crystal  symmetry  system  functional  remark  result
Fe$_2$Ge  -  film, in (110) orientation,, with a thickness of about 11 Å  r2SCAN  -  net magnetic moment μ 1.71 μB per atom
HfTaSi  -  film, in (001) orientation,, thickness t ≈ 7 Å (ordered-cell indices), Nb substitution at the outermost Hf sites  HSE06  -  WF 3.77 eV
(100) tetragonal Sr$_2$NiO$_3$Cl surface  P4/nmm  d$_{slab}$ = 7.6 Å  PBEsol  -  net magnetic moment μ 0.15 μB per atom
rock-salt InSe  Fm-3m  Nb-for-In substitution (NbIn), site fraction 1/16  r2SCAN  -  DOS near E$_F$ (about ±0.4 eV) 0.404 states/eV per atom
trigonal CuAs$_2$Se  P3m1  -  LDA  -  DOS near E$_F$ (about ±0.4 eV) 0.498 states/eV per atom
monoclinic BaTiF$_5$  C2/c  -  PBEsol  -  max. atomic spin moment m$_s$ 0.735 Bohr magnetons
trirutile-type NiTa$_2$O$_6$  -  Ca-for-Ta substitution (CaTa), site fraction 1/8  r2SCAN  -  net spin magnetization integrated over the cell 5 Bohr magnetons; max. atomic spin moment m$_s$ 1.374 Bohr magnetons
(10-10) hexagonal InBiO$_2$ surface  P6$_3$/mmc  d$_{slab}$ = 8.7 Å  r²SCAN+D3(BJ)  doubtful  WF 4.21 eV
(11-20) trigonal La$_2$Au$_6$Al surface  P-3m1  d$_{slab}$ = 6.3 Å  r2SCAN  -  γ$_{surf}$ 0.94 J m⁻²
In8As7Sb  I-42m  -  HSE12  -  calculated widest band gap in the vicinity of the Fermi level 0.492 eV; calculated energy gap between occupied and unoccupied states 0.492 eV
hexagonal ZrP  -  Sc-for-Zr substitution (ScZr), dopant: Sc, 6.25%  r2SCAN  -  a-axis lattice constant 3.708 Å; c-axis length 12.57 Å; average distance from the impurity site to the 6 nearest atoms 2.653 Å; volume change per atom 0.106 %
monoclinic HfZr$_3$S$_6$Se$_2$  P2/m  -  MACE-MPA-0+D3(BJ) (machine-learned potential)  -  bulk modulus B 37 GPa